First-principles data

Compound, Symmetry, System, Functional, Remark, Result
AlN, P63mc, "wurtzite structure, under a constant hydrostatic tension of 2 GPa, in tension along [2-1-10], other stresses relaxed, stress and strain counted from the hydrostatic state", DFT-PBEsol, -, true tensile stress (at 15% tensile strain) 31.6 GPa; true tensile stress (at 16.4% tensile strain) 32.3 GPa; true tensile stress (at 17.5% tensile strain) 31.9 GPa
germanium, No. 227, "uniaxial strain εzz, z ⊥ (110), εxx = εyy = εxy = 0", DFT-PBEsol, -, true tensile stress (at 1.2% tensile strain) 1.59 GPa; true tensile stress (at 3% tensile strain) 3.72 GPa; true tensile stress (at 6% tensile strain) 6.81 GPa; true tensile stress (at 9% tensile strain) 9.20 GPa; true tensile stress (at 12% tensile strain) 11.0 GPa; true tensile stress (at 15% tensile strain) 12.6 GPa
gallium arsenide, No. 216, "uniaxial tension along [111] superimposed on a constant hydrostatic tensile stress of 2 GPa, other stress components relaxed, stress and strain relative to the hydrostatic state", DFT-PBEsol, -, true tensile stress (at 15% tensile strain) 10.5 GPa; true tensile stress (at 16.2% tensile strain) 10.3 GPa; true tensile stress (at 17.5% tensile strain) 9.86 GPa
titanium nitride, No. 225, "uniaxial tension along [111] superimposed on a constant hydrostatic tensile stress of 2 GPa, other stress components relaxed, stress and strain relative to the hydrostatic state", RPBE, past the first instability in r2SCAN, true tensile stress (at 15% tensile strain) 52.4 GPa; true tensile stress (at 17.5% tensile strain) 59.4 GPa; true tensile stress (at 20% tensile strain) 65.8 GPa; true tensile stress (at 22.5% tensile strain) 71.5 GPa; true tensile stress (at 25% tensile strain) 76.5 GPa; true tensile stress (at 27.5% tensile strain) 81.0 GPa
tantalum nitride, No. 187, "WC structure, strained along the (0001) normal, in-plane lattice vectors fixed", RPBE, -, true tensile stress (at 1.2% tensile strain) 8.96 GPa; true tensile stress (at 3% tensile strain) 21.2 GPa; true tensile stress (at 6% tensile strain) 38.8 GPa; true tensile stress (at 9% tensile strain) 53.5 GPa; true tensile stress (at 12% tensile strain) 65.8 GPa
tantalum, No. 229, [111] tensile deformation with full transverse and shear relaxation, DFT (r2SCAN), -, true tensile stress (at 1% tensile strain) 1.97 GPa; true tensile stress (at 2.5% tensile strain) 4.98 GPa; true tensile stress (at 5% tensile strain) 9.43 GPa; true tensile stress (at 7.5% tensile strain) 12.1 GPa; true tensile stress (at 8.8% tensile strain) 12.3 GPa
tungsten disilicide, No. 139, "C11b phase, tensile loading in the [100] direction with the other stresses relaxed, hydrostatic pressure fixed at 4 GPa, stress and strain measured from the hydrostatically loaded state", RPBE, past the first instability in r2SCAN, true tensile stress (at 14.3% tensile strain) 35.6 GPa; true tensile stress (at 15% tensile strain) 35.4 GPa; true tensile stress (at 15.6% tensile strain) 35.0 GPa; true tensile stress (at 16.2% tensile strain) 34.0 GPa; true tensile stress (at 17.5% tensile strain) 31.4 GPa
ruthenium aluminide, No. 221, [111] tensile deformation with full transverse and shear relaxation, RPBE, past the first instability in r2SCAN, true tensile stress (at 30% tensile strain) 20.4 GPa
gallium nitride, No. 186, "B4 structure, tensile axis ∥ [10-11], uniaxial stress state", DFT-PBEsol, -, true tensile stress (at 15% tensile strain) 32.7 GPa; true tensile stress (at 17.5% tensile strain) 35.2 GPa; true tensile stress (at 18.8% tensile strain) 35.3 GPa; true tensile stress (at 19.4% tensile strain) 35.0 GPa; true tensile stress (at 19.7% tensile strain) 32.3 GPa
InP, F-43m, "ordered alloy with Sc on 1 of 8 In sites, neutral In7ScP8 cell of symmetry F-43m, in tension along [111], other stresses relaxed", DFT-PBEsol, -, true tensile stress (at 15% tensile strain) 11.7 GPa; true tensile stress (at 17.5% tensile strain) 12.1 GPa; true tensile stress (at 18.8% tensile strain) 12.0 GPa; true tensile stress (at 20% tensile strain) 11.3 GPa
NiAl, Pm-3m, "under a constant hydrostatic pressure of 8 GPa, in tension along [100], other stresses relaxed, stress and strain counted from the hydrostatic state", DFT (r2SCAN), past the first instability in r2SCAN, true tensile stress (at 70% tensile strain) 52.4 GPa
molybdenum disilicide, No. 139, "C11b structure, uniaxial strain perpendicular to (110), in-plane lattice parameters fixed", RPBE, -, true tensile stress (at 1.2% tensile strain) 4.89 GPa; true tensile stress (at 3% tensile strain) 11.4 GPa; true tensile stress (at 6% tensile strain) 20.2 GPa; true tensile stress (at 9% tensile strain) 26.7 GPa
iridium, No. 225, "stretched along [111] with all other stress components relaxed to a constant 4 GPa hydrostatic pressure, stress and strain in excess of their hydrostatic values", DFT (r2SCAN), past the first instability in r2SCAN, true tensile stress (at 10% tensile strain) 46.7 GPa; true tensile stress (at 12.5% tensile strain) 51.0 GPa; true tensile stress (at 15% tensile strain) 52.9 GPa; true tensile stress (at 17.5% tensile strain) 53.6 GPa; true tensile stress (at 20% tensile strain) 53.3 GPa; true tensile stress (at 22.5% tensile strain) 51.9 GPa
Al2O3, R-3c, "corundum-type structure, in tension along [2-1-10], other stresses relaxed", RPBE, past the first instability in r2SCAN, true tensile stress (at 15% tensile strain) 32.7 GPa; true tensile stress (at 17.5% tensile strain) 32.0 GPa; true tensile stress (at 20% tensile strain) 30.3 GPa
silica, No. 152, "α-quartz type, uniaxial deformation normal to (10-10), no lateral cell relaxation", RPBE, "past the peak, where the crystal may have given way", true tensile stress (at 31.5% tensile strain) 40.2 GPa
cobalt, No. 194, "uniaxial tension along [2-1-10] superimposed on a constant hydrostatic tensile stress of 2 GPa, other stress components relaxed, stress and strain relative to the hydrostatic state", RPBE, -, true tensile stress (at 1% tensile strain) 2.18 GPa; true tensile stress (at 2.5% tensile strain) 4.87 GPa; true tensile stress (at 5% tensile strain) 7.82 GPa; true tensile stress (at 6.2% tensile strain) 8.46 GPa; true tensile stress (at 6.8% tensile strain) 8.47 GPa; true tensile stress (at 7.5% tensile strain) 8.42 GPa
Mo, Im-3m, "in uniaxial strain normal to (100), lateral lattice held", DFT (r2SCAN), -, true tensile stress (at 1.2% tensile strain) 5.64 GPa; true tensile stress (at 3% tensile strain) 13.3 GPa; true tensile stress (at 6% tensile strain) 24.3 GPa; true tensile stress (at 9% tensile strain) 32.9 GPa
carbon, No. 227, [100] tensile deformation with full transverse and shear relaxation, DFT-PBEsol, -, true tensile stress (at 15% tensile strain) 133.1 GPa; true tensile stress (at 17.5% tensile strain) 149.6 GPa; true tensile stress (at 20% tensile strain) 164.0 GPa; true tensile stress (at 22.5% tensile strain) 176.6 GPa; true tensile stress (at 25% tensile strain) 187.5 GPa; true tensile stress (at 27.5% tensile strain) 196.6 GPa
silicon carbide, No. 186, "4H phase, strain applied normal to the (11-20) plane with in-plane lattice vectors fixed", DFT (r2SCAN), -, true tensile stress (at 1.2% tensile strain) 6.10 GPa; true tensile stress (at 3% tensile strain) 14.5 GPa; true tensile stress (at 6% tensile strain) 26.6 GPa; true tensile stress (at 9% tensile strain) 36.5 GPa; true tensile stress (at 12% tensile strain) 44.3 GPa; true tensile stress (at 15% tensile strain) 50.1 GPa
silicon, No. 227, "ordered As-for-Si substitution (1 per 32 Si sites), neutral Si31As supercell, space group I-43m, uniaxial tension along [111], all other stress components relaxed", DFT-PBEsol, -, true tensile stress (at 15% tensile strain) 18.0 GPa; true tensile stress (at 17.5% tensile strain) 18.4 GPa; true tensile stress (at 18.8% tensile strain) 18.2 GPa
lithium niobate, No. 161, "LiNbO3 structure, strained along the (0001) normal, in-plane lattice vectors fixed", DFT-PBEsol, past the first instability in r2SCAN, true tensile stress (at 12% tensile strain) 20.6 GPa; true tensile stress (at 15% tensile strain) 23.5 GPa; true tensile stress (at 16.5% tensile strain) 24.4 GPa; true tensile stress (at 18% tensile strain) 24.2 GPa; true tensile stress (at 19.5% tensile strain) 23.9 GPa; true tensile stress (at 21% tensile strain) 23.5 GPa
silicon nitride, No. 176, "structure type β-Si3N4, tensile axis ∥ [0001], other σij = 0", DFT (r2SCAN), -, true tensile stress (at 15% tensile strain) 51.7 GPa; true tensile stress (at 17.5% tensile strain) 55.3 GPa; true tensile stress (at 20% tensile strain) 57.8 GPa; true tensile stress (at 22.5% tensile strain) 58.8 GPa; true tensile stress (at 25% tensile strain) 58.8 GPa; true tensile stress (at 26.2% tensile strain) 57.3 GPa
hafnium oxide, No. 14, "monoclinic baddeleyite phase, a < b < c, β = 100°, [10-1] tension, all other stress components relaxed", DFT-PBEsol, -, true tensile stress (at 1% tensile strain) 1.56 GPa; true tensile stress (at 2.5% tensile strain) 4.06 GPa; true tensile stress (at 5% tensile strain) 8.53 GPa; true tensile stress (at 7.5% tensile strain) 13.0 GPa; true tensile stress (at 8.8% tensile strain) 15.1 GPa; true tensile stress (at 10% tensile strain) 17.0 GPa
cobalt disilicide, No. 225, "fluorite-type structure, in uniaxial strain normal to (100), lateral lattice held", DFT (r2SCAN), "run without spin, though a magnetic state lies lower at the highest stress; past the first instability in r2SCAN", true tensile stress (at 45% tensile strain) 37.2 GPa; true tensile stress (at 48% tensile strain) 37.4 GPa; true tensile stress (at 51% tensile strain) 37.4 GPa; true tensile stress (at 54% tensile strain) 37.2 GPa; true tensile stress (at 57% tensile strain) 37.0 GPa; true tensile stress (at 60% tensile strain) 36.5 GPa